DFT results

HSE06 ΔSCF on r2SCAN geometries run on amorphous In-Zn oxide (In:Zn = 1:3), O atom (neighbours Zn at 1.88 Å (which has 3 O), Zn at 1.95 Å (4 O), Zn at 1.99 Å (4 O), Zn at 2.00 Å (4 O); 3.8 Å from the defect) at an O vacancy with one H 3.4 Å away (charge -1; as H on metal; the missing O was bonded to 3 In and 1 Zn; the metals nearest to the vacant site are In at 1.7 Å, Zn at 2.0 Å, Zn at 2.2 Å, Zn at 2.7 Å and Zn at 3.0 Å) (remark: not checked against measurements; a learned potential made the glass; it may ionize in a larger cell; metals trap two of the electrons, and in HSE06 such forms are almost never as stable as charge +1; without the cell's charged background, about 0.2 eV higher per unit of positive charge) finished: core-level O 1s binding-energy shift (relative to its element's mean in the defect-free film) = 0.77 eV
r2SCAN ΔSCF on HSE06 geometries run on a-ZrO2 on a-SiO2, O atom (bonded to 1 H at 0.96 Å and 3 Zr at 2.24 to 2.50 Å; bonded to the added H; 1.8 Å into the amorphous ZrO2 from the interface) at interstitial H (charge +1; 0.9 Å into the amorphous ZrO2 from the interface) in a stack (remark: atoms' shifts narrowly missed their lab check; one small model of the interface; includes a wider rearrangement of the stack) finished: core-level O 1s binding-energy shift (relative to the mean line inside the amorphous ZrO2 without the defect) = 2.08 eV
HSE06 ΔSCF run on HfO2/SiO2/Si(001), O atom (bonded to 1 Si at 1.60 Å and 1 Hf at 1.97 Å with an angle of 128°; 2.3 Å from the defect's centre; at the SiO2/HfO2 interface nearest the channel's upper face) at an O vacancy (charge 0; 0.1 Å into the amorphous SiO2 from the SiO2/HfO2 interface nearest the channel's upper face) in a stack (remark: atoms' shifts narrowly missed their lab check; one small model of the interface) finished: core-level O 1s binding-energy shift (relative to the mean line inside the amorphous SiO2 on the channel's upper face without the defect) = -1.89 eV
r2SCAN ΔSCF on HSE06 geometries run on a-HfO2 on a-InGa3Zn2O8, O atom (bonded to 1 Zn at 1.98 Å and 2 Hf at 1.98 to 2.08 Å; 2.8 Å from the defect's centre; 1.0 Å into the amorphous HfO2 from the interface) at an O vacancy with added 2 F (charge 0; 1.4 Å into the amorphous InGa3Zn2O8 from the interface) in a stack (remark: atoms' shifts narrowly missed their lab check; one small model of the interface; includes a wider rearrangement of the stack) finished: core-level O 1s binding-energy shift (relative to the same atom without the defect) = -0.48 eV
HSE06 ΔSCF on r2SCAN geometries run on InGaZnO4 in the amorphous state, O atom (neighbours Zn at 1.89 Å (which has 4 O), Zn at 1.94 Å (3 O), In at 2.05 Å (4 O), Zn at 2.33 Å (5 O); 3.89 Å from the defect) at an O vacancy with one H 2.7 Å away (charge -1; as H on metal; the missing O was bonded to 1 In and 3 Zn; the metals nearest to the vacant site are In at 1.4 Å, Zn at 2.2 Å, Zn at 2.4 Å, Zn at 3.0 Å and In at 3.2 Å) (remark: not checked against measurements; a learned potential made the glass; metals trap two of the electrons, and in HSE06 such forms are almost never as stable as charge +1; includes a lasting rearrangement of the glass; without the cell's charged background, about 0.2 eV higher per unit of positive charge) finished: core-level O 1s binding-energy shift (relative to its element's mean in the defect-free film) = -0.84 eV
r2SCAN ΔSCF on HSE06 geometries run on m-HfO2(001) on a-SiO2, O atom (bonded to 2 Si at 1.62 to 1.65 Å with an angle of 132°; 2.6 Å from the defect's centre; 6.3 Å into the amorphous SiO2 from the interface) at an O vacancy (charge 0; 4.9 Å into the amorphous SiO2 from the interface) in a stack (remark: atoms' shifts narrowly missed their lab check; one small model of the interface; includes this model's interface dipole) finished: core-level O 1s binding-energy shift (relative to the mean line inside the monoclinic HfO2 without the defect) = 1.63 eV
r2SCAN ΔSCF run on monoclinic zirconia in P21/c, complex of interstitial hydrogen and zirconium-site scandium, charge 0, atom: O with 1 H at 0.99 Å, 1 Sc at 2.19 Å, 2 Zr at 2.19 to 2.27 Å and 1 O at 2.60 Å, 1.0 Å from the defect (remark: such values missed their lab check) finished: core-level O 1s binding-energy shift (relative to the same site in the perfect crystal) = 1.87 eV, core-level O 1s binding-energy shift (relative to the mean over O's sites in the perfect crystal) = 1.64 eV, initial-state part of the O 1s shift (relative to the same site in the perfect crystal) = 1.12 eV, final-state (screening) part of the O 1s shift (relative to the same site in the perfect crystal) = 0.75 eV
r2SCAN ΔSCF on HSE06 geometries run on HfO2/SiO2 on s-Si0.75Ge0.25(001) (pseudomorphic to Si), O atom (bonded to 2 Si at 1.63 to 1.64 Å with an angle of 143°; 4.3 Å from the defect's centre; 0.6 Å into the amorphous SiO2 from the Si0.75Ge0.25/SiO2 interface at the channel's upper face) at a Si vacancy with added H (charge 0; spin moment 1 μB; 2.7 Å into the Si0.75Ge0.25 from the Si0.75Ge0.25/SiO2 interface at the channel's upper face) in a stack (remark: atoms' shifts narrowly missed their lab check; one small model of the interface; the alloy is an ordered stand-in; the mean of any spin-split line) finished: core-level O 1s binding-energy shift (relative to the mean line inside the amorphous SiO2 on the channel's upper face without the defect) = -0.68 eV
r2SCAN ΔSCF on HSE06 geometries run on amorphous Al2O3 on amorphous In3GaZn2O8, O atom (bonded to 2 Ga at 1.81 to 1.86 Å and 1 Zn at 1.96 Å; 4.5 Å from the defect's centre; 2.3 Å into the amorphous In3GaZn2O8 from the interface) at an O vacancy with added NH (charge 0; 1.1 Å into the amorphous In3GaZn2O8 from the interface) in a stack (remark: atoms' shifts narrowly missed their lab check; one small model of the interface) finished: core-level O 1s binding-energy shift (relative to the same atom without the defect) = 0.05 eV
PBEsol ΔSCF on r2SCAN geometries run on hexagonal La2O3 in P-3m1, Y on La's site next to a vacancy of O, charge 0, on the O site with 6 La at 2.73 Å, atom: O with 5 La at 2.68 to 2.75 Å and 1 Y at 2.80 Å, 2.8 Å from the defect (remark: such values missed their lab check) finished: core-level O 1s binding-energy shift (relative to the same site in the perfect crystal) = -0.06 eV, core-level O 1s binding-energy shift (relative to the mean over O's sites in the perfect crystal) = -0.32 eV
HSE06 ΔSCF on r2SCAN+rVV10 geometries run on (NH2 + H)/Si(100)-(2×1) (one pair per dimer, all NH2 on one side of the row), O atom (bonded to 2 Si of the surface; O-surface Si 1.65 to 1.67 Å) of reacted RuO4 (split into ORu (on Si) and 3 × O (on Si)), adsorbate coverage of 0.85 per nm² (remark: not checked against measurements; other products may be lower) finished: core-level O 1s binding-energy shift (relative to O bonded to Ru in gaseous RuO4) = -4.03 eV
HSE06 ΔSCF on r2SCAN geometries run on monoclinic gallium oxide, gallium-site silver, charge -2, on the Ga site with 6 O at 1.94 to 2.07 Å, atom: O with 2 Ga at 1.78 Å and 1 Ag at 2.21 Å, 2.2 Å from the defect (remark: such values missed their lab check) finished: core-level O 1s binding-energy shift (relative to the same site in the perfect crystal) = -1.64 eV, core-level O 1s binding-energy shift (relative to the mean over O's sites in the perfect crystal) = -1.51 eV
RPBE ΔSCF on r2SCAN+rVV10 geometries run on bare Ti(0001), O atom (in CHO2; bonded to C, and to 3 Ti of the surface; one of 2 alike) of reacted HCOOH (split into CHO2 (on Ti) and H (on Ti)), coverage 0.84 per nm² (remark: not checked against measurements; other products may be lower) finished: core-level O 1s binding-energy shift (relative to O bonded to C in gaseous HCOOH, after adding the adsorbate-free surface's work function) = -2.35 eV
r2SCAN ΔSCF run on In2O3 in the amorphous state, O atom (neighbours In at 2.04 Å (which has 5 O), In at 2.06 Å (6 O), In at 2.07 Å (5 O); 2.57 Å from the defect) at an O vacancy holding one H (charge +1; as H on metal; the missing O was bonded to 4 In; nearest metals In at 2.1 Å, In at 2.1 Å, In at 2.4 Å, In at 2.5 Å and In at 3.5 Å) (remark: not checked against measurements; a learned potential made the glass; without the cell's charged background, about 0.2 eV higher per unit of positive charge) finished: core-level O 1s binding-energy shift (relative to its element's mean in the defect-free film) = 0.04 eV
HSE06 ΔSCF on r2SCAN geometries run on Ga-Zn-O in the amorphous phase (Ga:Zn at. ratio 1:5), O atom (neighbours Ga at 1.84 Å (which has 4 O), Zn at 1.90 Å (4 O), Zn at 1.96 Å (4 O); 3.99 Å from the defect) at an O vacancy holding two H (charge 0; as two H on metals; the missing O was bonded to 4 Zn; nearest metals Zn at 1.6 Å, Zn at 2.1 Å, Zn at 2.1 Å, Zn at 2.7 Å and Zn at 3.5 Å) (remark: not checked against measurements; a learned potential made the glass; includes a lasting rearrangement of the glass) finished: core-level O 1s binding-energy shift (relative to its element's mean in the defect-free film) = 0.11 eV
HSE06 ΔSCF run on SiO2 on Si0.75Ge0.25(001) strained to Si, O atom (bonded to 2 Si at 1.63 to 1.66 Å with an angle of 130°; 3.4 Å from the defect's centre; 0.8 Å into the amorphous SiO2 from the interface) at a Si dangling bond (backed by three Si) (charge 0; spin moment 1 μB; 0.8 Å into the Si0.75Ge0.25 from the interface) in a stack (remark: atoms' shifts narrowly missed their lab check; one small model of the interface; the alloy is an ordered stand-in; the mean of any spin-split line) finished: core-level O 1s binding-energy shift (relative to the mean line inside the amorphous SiO2 without the defect) = -1.12 eV
r2SCAN ΔSCF run on In-Ga-O in the amorphous phase (In:Ga at. ratio 2:1), random atom, pristine (remark: not checked against measurements; a learned potential made the glass) finished: core-level O 1s binding-energy shift (relative to its element's mean in the defect-free film, mean over 64 sites) = 0.03 eV, core-level O 1s binding-energy shift (relative to its element's mean in the defect-free film, lowest of 64 sites) = -0.69 eV, core-level O 1s binding-energy shift (relative to its element's mean in the defect-free film, highest of 64 sites) = 1.03 eV, scatter (1σ) of the core-level O 1s binding-energy shift (over 64 sites) = 0.41 eV, core-level O 1s binding-energy shift (relative to its element's mean in the defect-free film, mean over the 10 sites where it's bonded to 2 In and 1 Ga) = -0.18 eV, core-level O 1s binding-energy shift (relative to its element's mean in the defect-free film, mean over the 10 sites where it's bonded to 2 In and 2 Ga) = 0.50 eV
r2SCAN ΔSCF on HSE06 geometries run on a-HfO2 on a-In3GaZn2O8, O atom (bonded to 2 Zn at 1.97 to 2.04 Å, 1 Hf at 2.09 Å and 1 In at 2.17 Å; 2.1 Å from the defect's centre; 1.2 Å into the amorphous In3GaZn2O8 from the interface) at an O vacancy with added NH (charge +6; 0.7 Å into the amorphous In3GaZn2O8 from the interface) in a stack (remark: atoms' shifts narrowly missed their lab check; one small model of the interface; includes a wider rearrangement of the stack; atoms move off their sites; the passivant doesn't stay bonded at the defect; a lower structure may be missing) finished: core-level O 1s binding-energy shift (relative to the same atom without the defect) = 0.83 eV
LAK ΔSCF on r2SCAN geometries run on In-Ga-O in the amorphous phase (In:Ga at. ratio 3:1), O atom (neighbours In at 2.06 Å (which has 6 O), In at 2.11 Å (6 O), In at 2.13 Å (6 O); 3.42 Å from the defect) at an O vacancy with one H 2.3 Å away (charge -1; as H on metal; the missing O was bonded to 3 In; the metals nearest to the vacant site are In at 1.3 Å, In at 2.0 Å, In at 2.5 Å, In at 3.7 Å and In at 3.8 Å) (remark: not checked against measurements; a learned potential made the glass; the structure isn't a minimum in HSE06; it may ionize in a larger cell; metals trap two of the electrons, and in HSE06 such forms are almost never as stable as charge +1; without the cell's charged background, about 0.2 eV higher per unit of positive charge) finished: core-level O 1s binding-energy shift (relative to its element's mean in the defect-free film) = -0.73 eV
r2SCAN ΔSCF run on amorphous Ga-Zn oxide (Ga:Zn = 5:1), O atom (neighbours Ga at 1.82 Å (which has 4 O), Ga at 1.89 Å (5 O), Ga at 1.94 Å (5 O); 3.33 Å from the defect) at interstitial H (charge -1; as H on metal; nearest metals Zn at 1.7 Å, Ga at 1.7 Å, Ga at 2.6 Å, Ga at 2.6 Å and Ga at 3.3 Å) (remark: not checked against measurements; a learned potential made the glass; usually not the lowest form at this charge; without the cell's charged background, about 0.2 eV higher per unit of positive charge) finished: core-level O 1s binding-energy shift (relative to its element's mean in the defect-free film) = -0.46 eV
HSE06 ΔSCF run on a-HfO2 on a-InGaZn4O7, O atom (bonded to 1 H at 0.98 Å, 1 Ga at 1.99 Å and 1 In at 2.18 Å; bonded to the added H; 5.4 Å into the amorphous InGaZn4O7 from the interface) at Si on Zn's site with added H (charge +3; 3.7 Å into the amorphous InGaZn4O7 from the interface) in a stack (remark: atoms' shifts narrowly missed their lab check; one small model of the interface; includes a wider rearrangement of the stack) finished: core-level O 1s binding-energy shift (relative to the mean line inside the amorphous InGaZn4O7 without the defect) = 2.16 eV
LAK ΔSCF on r2SCAN geometries run on In-Ga-O in the amorphous phase (In:Ga at. ratio 1:1), O atom (neighbours Ga at 1.83 Å (which has 3 O), Ga at 1.86 Å (4 O), In at 2.31 Å (6 O); 2.58 Å from the defect) at an O vacancy holding one H (charge -1; as H on metal; the missing O was bonded to 1 In and 2 Ga; nearest metals Ga at 1.7 Å, In at 2.0 Å, Ga at 3.0 Å, Ga at 3.5 Å and Ga at 3.5 Å) (remark: not checked against measurements; a learned potential made the glass; it may ionize in a larger cell; metals trap two of the electrons, and in HSE06 such forms are almost never as stable as charge +1; includes a lasting rearrangement of the glass; without the cell's charged background, about 0.2 eV higher per unit of positive charge) finished: core-level O 1s binding-energy shift (relative to its element's mean in the defect-free film) = 0.62 eV
r2SCAN ΔSCF on HSE06 geometries run on a-Al2O3 on a-SiO2, O atom (bonded to 3 Al at 1.83 to 1.87 Å; 2.4 Å from the defect's centre; 4.7 Å into the amorphous Al2O3 from the interface) at an O vacancy (charge +2; 3.7 Å into the amorphous Al2O3 from the interface) in a stack (remark: atoms' shifts narrowly missed their lab check; one small model of the interface; includes a wider rearrangement of the stack) finished: core-level O 1s binding-energy shift (relative to the mean line inside the amorphous Al2O3 without the defect) = 0.60 eV
PBEsol ΔSCF on r2SCAN geometries run on amorphous Al2O3 layer between (001)-oriented TiN electrodes with an additional 5.2 oxygen atoms per square nanometre, added O atom (bonded to 6 Ti at 2.17 to 2.21 Å; 4.3 Å into the electrode from the electrode's outer plane) at O on N's site (4.3 Å into the electrode from the electrode's outer plane) in a stack (remark: atoms' shifts narrowly missed their lab check; one small model of the interface; the stack has a lower, rebuilt form; the shift's zero is unsure by a few tenths of an eV; includes this model's interface dipole) finished: core-level O 1s binding-energy shift (relative to the mean line 3 to 5.5 Å from the metal in the amorphous Al2O3 without the defect) = 0.75 eV, initial-state part of the O 1s shift (relative to the mean line 3 to 5.5 Å from the metal in the amorphous Al2O3 without the defect) = 2.44 eV, final-state (screening) part of the O 1s shift (relative to the mean line 3 to 5.5 Å from the metal in the amorphous Al2O3 without the defect) = -1.69 eV
LAK ΔSCF on r2SCAN geometries run on In-Ga-O in the amorphous phase (In:Ga at. ratio 1:5), O atom (neighbours Ga at 1.89 Å (which has 4 O), Ga at 1.92 Å (4 O), Ga at 1.96 Å (4 O); H at 2.20 Å; 1.86 Å from the defect) at an O vacancy holding one H (charge +1; as H on metal; the missing O was bonded to 3 Ga; nearest metals Ga at 1.8 Å, Ga at 1.9 Å, Ga at 2.2 Å, Ga at 3.6 Å and Ga at 3.8 Å) (remark: not checked against measurements; a learned potential made the glass; without the cell's charged background, about 0.2 eV higher per unit of positive charge) finished: core-level O 1s binding-energy shift (relative to its element's mean in the defect-free film) = 0.26 eV
r2SCAN ΔSCF on r2SCAN+rVV10 geometries run on hydroxylated α-Al2O3(0001) slab carrying 15.3 bridging OH groups per square nanometer of surface, O atom (in C3H8AlO2; bonded to C and Al; accepting an H bond from O) of the adsorbed product of the step O-AlMe(OiPr)* + H2O → O-Al(OH)(OiPr)* + CH4 (earlier: AlMe2(OiPr) monomer binds at O-H and loses Me as CH4), adsorbate coverage of 0.73 per nm² (remark: its lab check passed, but had no case like this; the product may have lower forms) finished: core-level O 1s binding-energy shift (relative to the substrate's own line) = 0.50 eV, initial-state part of the O 1s shift (relative to the substrate's own line) = 0.11 eV, final-state (screening) part of the O 1s shift (relative to the substrate's own line) = 0.39 eV
r2SCAN ΔSCF run on amorphous 10:1:1 indium-gallium-zinc oxide, O atom (neighbours Ga at 1.91 Å (which has 4 O), In at 2.11 Å (5 O), In at 2.26 Å (6 O), In at 2.30 Å (6 O)), defect-free, melt-quenched sample 6 (remark: not checked against measurements; a learned potential made the glass) finished: core-level O 1s binding-energy shift (relative to its element's mean in the defect-free film) = 0.45 eV
r2SCAN ΔSCF run on cubic yttrium oxide in Ia-3, complex of yttrium-site hafnium and yttrium-site germanium, charge 0, on the Y site with 6 O at 2.28 Å and the Y site with 6 O at 2.25 to 2.33 Å, atom: O with 1 Hf at 2.09 Å and 2 Y at 2.20 to 2.21 Å, 2.1 Å from the defect (remark: such values missed their lab check) finished: core-level O 1s binding-energy shift (relative to the perfect crystal) = -0.35 eV, initial-state part of the O 1s shift (relative to the perfect crystal) = -0.23 eV, final-state (screening) part of the O 1s shift (relative to the perfect crystal) = -0.12 eV
PBEsol ΔSCF on r2SCAN+rVV10 geometries run on α-cristobalite SiO2(101) with 4.9 single silanols per nm², O atom (in C5H12CuNO; bonded to C and Cu; accepting an H bond from O) of the adsorbed product of the step O-H* + Cu(dmap)2 → O-Cu(dmap)* + Hdmap (dmap = 1-dimethylamino-2-propoxo), coverage 0.61 per nm² (remark: not checked against measurements; the product may have lower forms) finished: core-level O 1s binding-energy shift (relative to O bonded to 2 H in gaseous H2O) = -2.69 eV
r2SCAN ΔSCF on r2SCAN+rVV10 geometries run on bare zinc-blende ZnS(110), O atom (bonded to Mo, and to Zn of the surface; one of 2 alike) of intact adsorbed MoO2Cl2, adsorbate coverage of 0.82 per nm² (remark: not checked against measurements; less sure, as electrons probably drifted into a level that the hole pulls down) finished: core-level O 1s binding-energy shift (relative to O bonded to Mo in gaseous MoO2Cl2) = -1.67 eV, final-state (screening) part of the O 1s shift (relative to O bonded to Mo in gaseous MoO2Cl2) = -2.16 eV
LAK ΔSCF on r2SCAN geometries run on monoclinic HfO2(001) slab confined between the (001) faces of two Ti3AlC electrodes, O atom (bonded to 1 Si at 1.63 Å, 1 Hf at 2.04 Å and 1 Ti at 2.07 Å; bonded to the added Si; 2.0 Å into the monoclinic HfO2(001) from the electrode's outer plane) at Si on Hf's site (2.9 Å into the monoclinic HfO2(001) from the electrode's outer plane) in a stack (remark: atoms' shifts narrowly missed their lab check; one small model of the interface; the stack's own moments are left out; the shift's zero is unsure by a few tenths of an eV) finished: core-level O 1s binding-energy shift (relative to the mean line 3 to 5.5 Å from the metal in the monoclinic HfO2(001) without the defect) = 0.27 eV
LAK ΔSCF on r2SCAN geometries run on amorphous In-Ga-Zn oxide (In:Ga:Zn = 1:1:4), O atom (neighbours Ga at 1.90 Å (which has 4 O), Zn at 2.03 Å (4 O), Zn at 2.14 Å (4 O), In at 2.17 Å (4 O)), defect-free, quenched sample 6 (remark: not checked against measurements; a learned potential made the glass) finished: core-level O 1s binding-energy shift (relative to its element's mean in the defect-free film) = 0.33 eV